DFT results

* SrIn2SnO6 (11-20) surface [R-3], film thickness 8.3 Å: r2SCAN+rVV10 surface formation energy 1.29 J m⁻²
* HfZrGe2 [Pmc21], (010) surface, 10.7 Å film: DFT (r2SCAN) surface formation energy 2.20 J m⁻²